DFT results

BiPtK (space group P2$_1$/m, #11), no spin | r²SCAN | D$_{calc}$: 7.86 g/cm³ | cohesive energy: 3.32 eV per atom | density of states at the Fermi level: 0.46 per eV per atom